Computed values

With HSE06, we obtain for the (100) surface of Ba2Sr4Bi3O2 in I4/mmm (7.6 Å film) an average DOS within approximately ±0.2 eV of the Fermi level of 0.515 states/eV per atom.